DFT (r2SCAN) gives TaMoB2 (Amm2) an electron-phonon coupling constant λ of 0.551 and an electrons' mean free path at 300 K of 6.951 nm.
DFT (r2SCAN) gives LaYPt2 (Amm2) an electron-phonon coupling constant λ of 0.338 and an electrons' mean free path at 300 K of 7.369 nm.
DFT-PBEsol predicts that Ti2TaAu (Ama2) (on the lattice of Ti2VAu) has an electron-phonon coupling constant λ of 0.313 and an electrons' mean free path at 300 K of 5.418 nm.
DFT-PBEsol gives Zr3Ga (Pm-3n) (on the lattice of Ti3Ga) an electron-phonon coupling constant λ of 0.870 and an electrons' mean free path at 300 K of 2.324 nm.
DFT-PBEsol predicts that Hf2ZrVN2 (Pm) (on the lattice of Hf2TiVN2) has an electron-phonon coupling constant λ of 0.276 and an electrons' mean free path at 300 K of 6.184 nm.
DFT-PBEsol predicts that LaZnAl (Imma) has an electron-phonon coupling constant λ of 0.603 and an electrons' mean free path at 300 K of 4.591 nm.
DFT (r2SCAN) gives TaW2 (Cmme) an electron-phonon coupling constant λ of 0.300 and an electrons' mean free path at 300 K of 13.88 nm.
DFT (r2SCAN) gives Hf2Zr2CN3 (Pmm2) (on the lattice of Hf2Ti2CN3) an electron-phonon coupling constant λ of 0.539 and an electrons' mean free path at 300 K of 8.746 nm.